Computed values

Si₀.₅Ge₀.₅(100)-2×1 with one H saturating the dangling bond of each dimer atom, etch step (*Si)Si(OH)3 + H2O(g) → *SiH + Si(OH)4(g) (H2O breaking the last Si-Si back bond; once the site has reacted with 2 H2O), initial-state bond distances at the Si site: 1.63, 1.64 and 1.65 Å to O, 2.36 Å to another Si, with the 2.36 Å bond breaking, surface cell of 1.22 nm² by HSE06-D3(BJ)//r²SCAN+rVV10 with a CCSD(T) cluster correction (remark: r2SCAN+rVV10 missed its lab check on barriers; one random arrangement of the alloy) -> energy barrier from the adsorbed reactants to the transition state 1.57 eV, transition-state energy relative to the separated reactants 1.16 eV
amorphous SiO₂ with a surface OH density of 4.1 nm⁻², etch step (*O)2SiF2 + CHF3(g) → (*O)SiF3 + *OCHF2 (CHF3 breaking the Si-O back bond; once the site has reacted with 1 HF), cleavage of the 1.61 Å bond of the Si initially coordinated by F at 1.57 and 1.58 Å and O at 1.60 and 1.61 Å, cell area 1.45 nm² by HSE06-D3(BJ)//r²SCAN+rVV10 (remark: r2SCAN+rVV10 missed its lab check on barriers; one patch of a glass that a learned potential made; one site of one small amorphous model; the saddle may be that of another motion; the surface is metastable, as it has a lower form) -> energy barrier from the adsorbed reactants to the transition state 2.61 eV, transition-state energy relative to the separated reactants 2.28 eV, back-reaction barrier 2.55 eV, overall energy barrier (largest rise from any state to a later one) 2.61 eV
(111) surface of silicon with every outermost atom terminated by a single hydrogen atom, etch step (*Si)GeH2F + HF(g) + H2O(g) → *SiH + GeH2F2(g) + H2O(g) (HF breaking the last Ge-Si back bond, with H2O as the proton's relay), lateral cell size: 1.15 nm² by RPBE//r²SCAN+rVV10 (remark: r2SCAN+rVV10 missed its lab check on barriers) -> energy barrier from the adsorbed reactants to the transition state 2.23 eV, transition-state energy relative to the separated reactants 1.86 eV, energy barrier for the back reaction from the adsorbed product complex 2.17 eV
otherwise H-terminated Ge(111), reaction Cl* + H* → HCl(g) (recombinative desorption) at two neighbouring top atoms (Ge-Cl and Ge-H), 1.25 nm² simulation cell by HSE06-D3(BJ)//r²SCAN+rVV10 (remark: r2SCAN+rVV10 missed its lab check on barriers; no saddle was found) -> activation barrier 2.42 eV
clean TiN(100), reaction pyrrole → C4H4N* + H* (by C-H scission, with the H going to the surface's N), 1.16 nm² periodic slab model by rev-vdW-DF2//r²SCAN+rVV10 (remark: r2SCAN+rVV10 missed its lab check on barriers; its electronic state is in doubt) -> Ea from the adsorbed state 1.27 eV, transition-state energy relative to the separated reactants 0.61 eV
amorphous Al₂O₃ surface model with OH at 7.2 nm⁻² and a bound Mo(C₆H₆) species produced from Mo(C₆H₆)₂ with loss of C₆H₆, reaction Mo(C6H6)* + H2 → MoH(C6H6·H)*, 1.11 nm² periodic slab model by optB88-vdW//r²SCAN+rVV10 (remark: not checked against measurements; a lower path may exist; one patch of a glass that a learned potential made; the precursor's own reaction is doubtful; the slab has a lower form) -> Ea from the adsorbed state 1.05 eV, transition-state energy relative to the separated reactants 0.75 eV
hydroxylated monoclinic HfO₂(1̄11) surface with terminal and bridging OH densities of 2.3 and 2.3 nm⁻², respectively, reaction O-H* + Ta(NtBu)(NEt2)3 → O-Ta(NtBu)(NEt2)2* + HNEt2 (first ligand exchange), 1.31 nm² simulation cell by ωB97M-V//r²SCAN+rVV10 (remark: r2SCAN+rVV10 missed its lab check on barriers) -> activation barrier from the adsorbed state 0.34 eV, transition-state energy relative to the separated reactants -1.65 eV, reverse barrier height with respect to the products in their adsorbed state 0.28 eV, overall activation energy, largest rise from any state to a later one, with desorption included 1.34 eV
Ru(0001), with a quarter layer of O in hcp hollows (2×2), reaction AlMe3 → AlMe2* + Me* (dissociative adsorption), 1.01 nm² cell by rev-vdW-DF2//r²SCAN+rVV10 (remark: r2SCAN+rVV10 missed its lab check on barriers; a barrierless path may exist; a higher saddle may lie on the way; the saddle covers only a later part of the step) -> reaction barrier referenced to the starting point of the path -0.01 eV, transition-state energy relative to the separated reactants -1.45 eV, reverse barrier height Eb,rev 0.53 eV, overall energy barrier (largest rise from any state to a later one) 0.00 eV
clean W(110) surface, reaction Hf(OtBu)4 → C16H35HfO4* + H* (by C-H scission; Hf(OtBu)4 = tetrakis(tert-butoxo)hafnium) at a full inhibitor layer of bis(dimethylamino)dimethylsilane (bound by SiMe2(NMe2)2 → SiC4H12N* + C2H6N*; 1.3 per nm²), less one molecule per cell,, 1.48 nm² periodic slab model by optB88-vdW//r²SCAN+rVV10 (remark: not checked against measurements; crowded by its periodic images) -> Ea from the adsorbed state 0.88 eV
amorphous Si₃N₄ surface terminated with 4.3 NH₂ and 4.3 NH per nm², etch step (*N)2SiF2 + HF(g) → (*N)SiF3 + *NH (HF breaking the Si-N back bond; once the site has reacted with 1 HF), cleavage of the 1.73 Å bond of the Si initially coordinated by F at 1.59 and 1.61 Å and N at 1.73 and 1.75 Å, cell area 1.16 nm² by r²SCAN+rVV10 (remark: this method missed its lab check on barriers; its edge-sharing tetrahedra may be unusually reactive; one patch of a glass that a learned potential made; one site of one small amorphous model; the surface is metastable, as it has a lower form) -> energy barrier from the adsorbed reactants to the transition state 1.22 eV, transition-state energy relative to the separated reactants 0.74 eV, back-reaction barrier 0.96 eV
H-passivated In₀.₅Ga₀.₅P(001) with a 2×2 reconstruction, reaction PH3(g) + H* → PH2* + H2(g) (exchange with a surface group; the molecule's H atom bonds to the surface group's H atom, and the rest of the molecule stays on the surface) at a surface P atom, one hydrogen atom per dimer, 1.28 nm² surface cell by r²SCAN+rVV10 (remark: not checked against measurements; one random arrangement of the alloy) -> activation barrier from the adsorbed state 1.67 eV, transition-state energy relative to the separated reactants 1.30 eV, reverse barrier height with respect to the products in their adsorbed state 0.79 eV, overall activation energy, largest rise from any state to a later one, with desorption included 1.67 eV
amorphous Si₂N₂O surface terminated with 1.7 NH₂, 3.4 OH and 3.4 NH groups per nm², reaction N-H* + RuO4 → N-RuO3(OH)*, 1.18 nm² periodic slab model by optB88-vdW//r²SCAN+rVV10 (remark: r2SCAN+rVV10 missed its lab check on barriers; an electron probably moves on adsorption; its edge-sharing tetrahedra may be unusually reactive; one patch of a glass that a learned potential made; the slab has a lower form) -> Ea from the adsorbed state 1.30 eV
hydroxylated monoclinic ZrO2(-111), with 2.3 terminal OH, 2.3 bridging OH and 2.3 H2O per nm², reaction O-H* + Hf(NEtMe)4 → O-Hf(NEtMe)3* + HNEtMe (first ligand exchange), 1.33 nm² simulation cell by HSE06-D3(BJ)//r²SCAN+rVV10 (remark: r2SCAN+rVV10 missed its lab check on barriers; a higher saddle may lie on the way; the saddle covers only a later part of the step) -> reaction barrier referenced to the starting point of the path 0.18 eV, transition-state energy relative to the separated reactants -1.76 eV, reverse barrier height with respect to the products in their adsorbed state 0.66 eV, overall activation energy, largest rise from any state to a later one, with desorption included 0.45 eV
clean Co(0001) surface, reaction Mo(NMe2)4 → C8H23MoN4* + H* (by C-H scission; Mo(NMe2)4 = tetrakis(dimethylamido)molybdenum), 0.84 nm² periodic slab model by r²SCAN+rVV10 (remark: this method missed its lab check on barriers; crowded by its periodic images) -> Ea from the adsorbed state 0.69 eV, transition-state energy relative to the separated reactants -2.24 eV
otherwise H-terminated Ge(110), reaction Br* + H* → HBr(g) (recombinative desorption) at two bonded surface atoms (Ge-Br and Sn-H), 1.36 nm² simulation cell by HSE06-D3(BJ)//r²SCAN+rVV10 with a ωB97M-V cluster correction (remark: r2SCAN+rVV10 missed its lab check on barriers) -> activation barrier 2.01 eV, reverse barrier height with respect to the products in their adsorbed state 0.39 eV, overall activation energy, largest rise from any state to a later one, with desorption included 2.01 eV
clean Mo(110) surface, reaction C2F3O* → CF3* + CO* at a full inhibitor layer of CF3COOH (bound by CF3COOH → C2OF3* + O* + ½ H2; 3.9 per nm²), 1.54 nm² periodic slab model by RPBE//r²SCAN+rVV10 (remark: r2SCAN+rVV10 missed its lab check on layers' densities and losses) -> activation energy 1.87 eV
amorphous WO₃ surface bearing 4.1 OH groups per square nanometer, a model of the native oxide on W metal, reaction O-H* + HfCpCl3 → O-HfCl3* + CpH (HfCpCl3 = trichloro(cyclopentadienyl)hafnium), 1.46 nm² periodic slab model by optB88-vdW//r²SCAN+rVV10 (remark: r2SCAN+rVV10 missed its lab check on barriers; one patch of a glass that a learned potential made) -> Ea from the adsorbed state 0.92 eV, transition-state energy relative to the separated reactants -0.36 eV
hexagonal wurtzite ZnO(0001) surface hydroxylated with 5.6 bridge-bonded OH per nm², reaction O-H* + InEt3 → O-InEt2* + C2H6 (first ligand exchange), 1.08 nm² simulation cell by rev-vdW-DF2//r²SCAN+rVV10 (remark: r2SCAN+rVV10 missed its lab check on barriers; the polar slab has an unscreened field) -> transition-state energy relative to an intermediate 0.80 eV, transition-state energy relative to the separated reactants -1.07 eV, reverse barrier height with respect to the products in their adsorbed state 1.15 eV
otherwise bare GaN(101̄0), reaction SiH3* + H* → SiH2* + H2(g) (elimination from an adsorbed fragment; the group's H leaves with the other site's H) at two bonded surface atoms (Ga-H and N-SiH3), 1.32 nm² simulation cell by RPBE//r²SCAN+rVV10 (remark: not checked against measurements) -> activation barrier 1.96 eV, reverse barrier height with respect to the products in their adsorbed state 0.05 eV, overall activation energy, largest rise from any state to a later one, with desorption included 1.96 eV